First-principles data

* InP [F-43m], As on In's site at the P core of the 30° Shockley partial, Burgers vector 1/6⟨112⟩, line along ⟨110⟩, glide plane (111), core structure: glide set, with its core atoms paired along the line, one defect per 16.7 Å of line: HSE06 on r²SCAN geometries (remark: the same calculation in r2SCAN missed its lab check in Si) segregation energy from the bulk (charge state +1) to the dislocation core (charge state 0), Fermi level at mid-gap, sign chosen so that positive means attraction 0.70 eV, binding energy to the dislocation in charge state +1 (positive = attractive) 0.20 eV, binding energy to the dislocation in charge state 0 (positive = attractive) 0.93 eV
* In-Ga-Zn oxide (amorphous, 3:1:1 metal atomic ratio), O atom (of a hydroxyl; neighbours Ga at 1.99 Å (which has 6 O), In at 2.21 Å (5 O), In at 2.51 Å (6 O); H at 0.982 Å; 0.98 Å from the defect) at interstitial H (charge +1; as a hydroxyl; nearest metals Ga at 2.4 Å, In at 2.6 Å, In at 2.7 Å, Zn at 2.8 Å and In at 3.0 Å), 1 eV broadening, energies calibrated against the measured ZnO peak: LAK with a full core hole on r²SCAN geometries (remark: such values missed their lab check; a learned potential made the glass) oxygen K-edge photoabsorption onset (defined by σ reaching 0.25 Mb) 533.36 eV, O K-edge XAS centroid (528–548 eV) 539.46 eV, energy position of peak 1 of 2 in the O K-edge X-ray absorption near-edge structure 536.6 eV, hν at the 2nd of 2 O K-edge absorption maxima 539.7 eV
* h-boron nitride [P6_3/mmc], B-on-N antisite neighboring a N monovacancy, experimental lattice constants, q = +1: r²SCAN (remark: leaves out electrons in basins with no nucleus) Bader charge on a single N atom at 3.6 Å from the defect centre -2.21 e, Bader charge on a single N atom at 3.8 Å from the defect centre -2.19 e, Bader charge on a single B atom at 3.9 Å from the defect centre 2.23 e, Bader charge on a single B atom at 4.4 Å from the defect centre 2.22 e
* bare monoclinic-phase ZrO2 (-111) substrate, Si atom (bonded to 2 H and 2 N, and to O of the surface) of intact adsorbed SiH2(NHtBu)2, at a coverage of 0.75/nm²: r²SCAN ΔSCF on r²SCAN+rVV10 geometries (remark: not checked against measurements) core-level Si 2p3/2 binding-energy shift (relative to Si bonded to 2 H and 2 N in gaseous SiH2(NHtBu)2) 0.28 eV, initial-state part of the Si 2p3/2 shift (relative to Si bonded to 2 H and 2 N in gaseous SiH2(NHtBu)2) 1.74 eV, final-state (screening) part of the Si 2p3/2 shift (relative to Si bonded to 2 H and 2 N in gaseous SiH2(NHtBu)2) -1.46 eV
* a Ga vacancy near the interface of HfO2 on GaN(0001), 6.1 Å into the GaN from interface 1, the Ga face, (0001), of GaN against HfO2, at a site bonded to 4 N: HSE06 (remark: one site in one model; the defect moves or rebonds away from this site) integrated spin density in charge state +4 1 Bohr magnetons, closest N–N distance across the vacancy at charge +4 1.26 Å, highest Hirshfeld atomic spin density, on N, q = +4 0.75 Bohr magnetons
* gas-phase dissociation Si(NiPr2)⁺ → Si + NiPr2⁺ (rearranged): ωB97M-V//ωB97X-D3(BJ) (remark: not checked against measurements) dissociation energy D_0 2.81 eV
* In-Ga-Zn oxide (amorphous, 1:4:1 metal atomic ratio), O atom (of a hydroxyl; neighbours Ga at 1.87 Å (which has 4 O), In at 2.25 Å (6 O); H at 0.971 Å; 0.97 Å from the defect) at interstitial H (charge +1; as a hydroxyl; nearest metals Ga at 2.3 Å, In at 2.8 Å, Ga at 3.0 Å, Zn at 3.1 Å and Ga at 3.2 Å): LAK on r²SCAN geometries (remark: such values missed their lab check; a learned potential made the glass; includes a lasting rearrangement of the glass) ¹⁷O quadrupolar coupling constant C_Q 7.56 MHz, quadrupolar asymmetry 0.74
* Si(OH)3-H Si-H oxidation by H2O2 with HF, aqueous, 3 additional explicit water molecules, 1 M preassociated etchant, stepwise oxidation: ωB97M-V/SMD//B3LYP-D4 (remark: this method missed its lab check; the change with temperature is unreliable) maximum Gibbs energy rise from the reactants or any minimum to a later transition state at 80 °C 130.3 kJ mol⁻¹, log10(k_Eyring/s⁻¹) per bond at 80 °C with 1 mol/L pre-associated etchant -6.4
* amorphous In-Ga-Zn oxide (In:Ga:Zn = 1:1:4), Zn atom (bonded to 4 O; 3.77 Å from the defect) at an O vacancy with one H 3.6 Å away (charge -1; as H on metal; the missing O was bonded to 2 In and 2 Zn; the metals nearest to the vacant site are In at 1.8 Å, In at 2.1 Å, Zn at 2.3 Å, Zn at 2.4 Å and In at 3.5 Å): r²SCAN (remark: such values missed their lab check; a learned potential made the glass; it may ionize in a larger cell; metals trap two of the electrons, and in HSE06 such forms are almost never as stable as charge +1) ⁶⁷Zn quadrupole coupling C_Q (eQV_zz/h) -26.4 MHz, quadrupolar asymmetry 0.53
* reaction Mo((CH3)3CN)2(N(CH3)2)2* → Mo((CH3)3CN)(N(CH3)2)2* + (CH3)3CN* on Mo(321) precovered with 3.0 N(CH3)2 per nm², surface cell area 1.67 nm²: harmonic transition-state theory on r²SCAN+rVV10//rev-vdW-DF2 (remark: the same calculation in rev-vdW-DF2 missed its lab check on clean surfaces' barriers; the program warned about an electronic state; an adsorbed state may be short-lived; the saddle has no imaginary mode on a rigid slab; may be too fast, as any rise to the separated fragments isn't counted) log10 of the forward rate coefficient in s⁻¹ at 200 °C -1.8, log10 of the forward rate coefficient in s⁻¹ at 300 °C -0.7, log10 of the forward rate coefficient in s⁻¹ at 400 °C 0.1
* amorphous indium gallium oxide with an atomic In:Ga ratio of 1:2, O atom (bonded to 2 In and 1 Ga; to 2 In and 2 Ga without the defect; 2.88 Å from the defect) at an O vacancy (charge +2; the missing O was bonded to 3 In and 1 Ga; nearest metals Ga at 2.3 Å, In at 2.3 Å, In at 2.4 Å, In at 2.7 Å and Ga at 2.9 Å): HSE06 on r²SCAN geometries (remark: such values missed their lab check; a learned potential made the glass) ¹⁷O quadrupolar coupling constant C_Q 3.08 MHz
* NO adsorbed on the (100) facet of NiAl with Al as the terminating layer: optB88-vdW//rev-vdW-DF2 (remark: the same calculation in rev-vdW-DF2 missed its lab check on binding energies) harmonic free energy of adsorption at 10 Pa and 200 °C -2.88 eV, harmonic free energy of adsorption at 10 Pa and 300 °C -2.62 eV, harmonic free energy of adsorption at 10 Pa and 400 °C -2.36 eV